Computed values

Task: estimate the HSE06@PBE result for SiAs2O7 (P63/m) (on the lattice of SiP2O7).
Answer: calculated E_g 5.48 eV

Q: What does PET-OMat-S+D3(BJ) (machine-learned potential) give for ordered MoS0.5Se1.5 (P3m1)?
A: The average volume per atom is 19.1 Å³/atom.